SiGe3 in P3m1 was studied in SevenNet-l3i5 (machine-learned potential) (remark: without LO-TO splitting), where its top zone-centre optical mode equals 333 1/cm.

HgF2 in Fm-3m, No. 225 (at 2.5 GPa) was studied in PBEsol (remark: without LO-TO splitting), where its top zone-centre optical mode equals 249 1/cm.